Calculated properties

HfPtSe2Te2 [P-3m1], point defect Bi_{Te}, 1 in 8 | HSEsol | density of states within about 0.4 eV of the Fermi level 0.173 states/eV per atom